Computed values

compound; space group; case; theory; remark; result
InGaS₂Se; Cm; +2.25% biaxial strain in the (001) plane; PBEsol; -; "strain energy 4.455 meV/atom; average in-plane stress (tensile positive) 1.272 GPa"
beta-Si3N4; P63/m; -1.5% uniaxial strain along [11-20]; GFN1-xTB (tight binding); -; "strain energy 1.825 meV/atom; uniaxial normal stress (compression negative) -3.416 GPa"
ordered Cd₀.₅Hg₀.₂₅Zn₀.₂₅S; R3m; +1% uniaxial strain along [1-100]; PBEsol; -; "strain energy 0.389 meV/atom; uniaxial normal stress (compression negative) 0.536 GPa"
Mg₂OS; Pmmn; +1.6% biaxial strain in the (001) plane, other dimensions held; PBEsol; -; "strain energy 4.496 meV/atom; average in-plane stress (tensile positive) 3.542 GPa"
orthorhombic LaTaO₄; -; +2% uniaxial strain along [010], other dimensions held; SevenNet-0 (machine-learned potential); -; "strain energy 2.043 meV/atom; uniaxial normal stress (compression negative) 2.262 GPa"
InAl₂P₃; I4̄m2; +1% biaxial strain in the (001) plane; PET-OMat-S (machine-learned potential); -; "strain energy 1.514 meV/atom; average in-plane stress (tensile positive) 1.062 GPa"
MgZn2O3; I4/mmm; -1.6% biaxial strain in the (001) plane; r2SCAN; -; "strain energy 4.621 meV/atom; average in-plane stress (tensile positive) -4.973 GPa"
ZrNiCuAl; F4̄3m; +1.5% biaxial strain in the (001) plane, other dimensions held; MACE-MPA-0 (machine-learned potential); -; "strain energy 6.122 meV/atom; average in-plane stress (tensile positive) 4.263 GPa"
2H-BaNiO₃; -; -0.75% biaxial strain in the (10-10) plane; MACE-MPA-0 (machine-learned potential); -; "strain energy 1.042 meV/atom; average in-plane stress (tensile positive) -1.631 GPa"
CsNdS₂; P6₃/mmc; +1.5% biaxial strain in the (0001) plane; CHGNet 0.3.0 (machine-learned potential); -; "strain energy 1.796 meV/atom; average in-plane stress (tensile positive) 0.624 GPa"
YClBr₂; C2/m; +1.5% biaxial strain in the (001) plane; LDA; -; "strain energy 1.548 meV/atom; average in-plane stress (tensile positive) 0.518 GPa"
Be2Sn2P3As; C2; -1.2% biaxial strain in the (001) plane; PBEsol; -; "strain energy 2.737 meV/atom; average in-plane stress (tensile positive) -1.838 GPa"
rhombohedral graphite (C); R3̄m; -1.2% biaxial strain in the (0001) plane; r2SCAN+rVV10; -; "strain energy 10.65 meV/atom; average in-plane stress (tensile positive) -16.46 GPa"
ilmenite-type ZnTiO₃; -; +2.25% uniaxial strain along [0001], other dimensions held; PET-OMat-S+D3(BJ) (machine-learned potential); -; "strain energy 3.808 meV/atom; uniaxial normal stress (compression negative) 5.102 GPa"
ordered Cd₀.₇₅Hg₀.₂₅Te; R3m; +2.25% uniaxial strain along [1-100], other dimensions held; PBEsol+D3(BJ); -; "strain energy 3.705 meV/atom; uniaxial normal stress (compression negative) 1.540 GPa"
KPtO6I; P312; -0.75% biaxial strain in the (11-20) plane; SCAN+rVV10; -; "strain energy 0.726 meV/atom; average in-plane stress (tensile positive) -0.816 GPa"
Ag3Tl2BiO6; C2/m; +1.6% biaxial strain in the (100) plane; vdW-DF-cx; -; "strain energy 1.651 meV/atom; average in-plane stress (tensile positive) 1.055 GPa"
rock-salt ZnO; -; -0.5% uniaxial strain along [111]; r2SCAN+D4; -; "strain energy 0.186 meV/atom; uniaxial normal stress (compression negative) -1.234 GPa"
HSbS₂; C2/m; +2.4% biaxial strain in the (010) plane; LDA; -; "strain energy 2.958 meV/atom; average in-plane stress (tensile positive) 1.066 GPa"
CuAu-ordered CuAlSe₂; -; +1.6% uniaxial strain along [110], other dimensions held; vdW-DF-cx; doubtful: differences from other cells or methods may come from unequal k-meshes, smearings or other settings; strain energy 1.312 meV/atom
Al₂Se₃; Cc; +2% biaxial strain in the (001) plane; PBEsol+D3(BJ); -; "strain energy 4.563 meV/atom; average in-plane stress (tensile positive) 1.498 GPa"
ordered Ga₀.₂₅Al₀.₇₅N; P3m1; +2.4% uniaxial strain along [0001]; r2SCAN; -; "strain energy 6.802 meV/atom; uniaxial normal stress (compression negative) 8.732 GPa"
AgCu2I4; P-42m; -1.2% biaxial strain in the (001) plane; PBEsol; -; "strain energy 0.868 meV/atom; average in-plane stress (tensile positive) -0.354 GPa"
YAgSeS; P3m1; +0.5% biaxial strain in the (0001) plane; CHGNet 0.3.0 (machine-learned potential); -; "strain energy 0.168 meV/atom; average in-plane stress (tensile positive) 0.207 GPa"
InGa₂N₃; Imm2; -1% biaxial strain in the (100) plane; r2SCAN; -; "strain energy 3.107 meV/atom; average in-plane stress (tensile positive) -3.743 GPa"
Rb₂PdH₆; Fm3̄m; +1.6% uniaxial strain along [110], other dimensions held; LDA; -; "strain energy 0.160 meV/atom; uniaxial normal stress (compression negative) 0.455 GPa"
KBiO₂; C2/c; +1% biaxial strain in the (010) plane; PET-MAD-S 1.6+D3(BJ) (machine-learned potential); -; "strain energy 1.177 meV/atom; average in-plane stress (tensile positive) 1.014 GPa"
Cs2SrCdCl6; Fm-3m; +0.8% biaxial strain in the (110) plane; mBEEF; -; "strain energy 0.459 meV/atom; average in-plane stress (tensile positive) 0.351 GPa"
BaGa; R3̄m; -1.5% uniaxial strain along [11-20]; PET-OMat-S (machine-learned potential); -; "strain energy 1.258 meV/atom; uniaxial normal stress (compression negative) -0.698 GPa"
Al₃B₂As₅; R3m; -2.4% biaxial strain in the (10-10) plane; r2SCAN; -; "strain energy 14.68 meV/atom; average in-plane stress (tensile positive) -5.253 GPa"
ordered Ga₀.₇₅Al₀.₂₅N; P4̄3m; +1.6% biaxial strain in the (001) plane; r2SCAN; -; "strain energy 4.650 meV/atom; average in-plane stress (tensile positive) 4.136 GPa"
ordered Mg₀.₂₅Zn₀.₇₅S; P4̄3m; -4.5% biaxial strain in the (001) plane, other dimensions held; LDA; -; "strain energy 46.80 meV/atom; average in-plane stress (tensile positive) -9.382 GPa"